formula & symmetry & theory & result \\
\hline
NbH10C4OS2Cl3 & P1 & r2SCAN+rVV10 & elastic stiffness constant C$_{44}$ 4.0 GPa; elastic stiffness constant C$_{55}$ 4.4 GPa; elastic stiffness constant C$_{66}$ 10.0 GPa; elastic stiffness constant C$_{14}$ 0.1 GPa; elastic stiffness constant C$_{15}$ 0.6 GPa; elastic stiffness constant C$_{16}$ 1.1 GPa \\
BaGaN (barium gallium nitride) & Pmma & r2SCAN+rVV10 & absolute value of the nuclear quadrupole coupling constant of gallium 61.6 MHz; highest-frequency Ga NQR line 31.0 MHz; nitrogen electric field gradient (V$_{zz}$) -4.40 ×10²¹ V/m²; EFG asymmetry parameter η at the N site 0.71; absolute value of the nuclear quadrupole coupling constant of nitrogen 2.18 MHz; highest-frequency N NQR line 2.02 MHz \\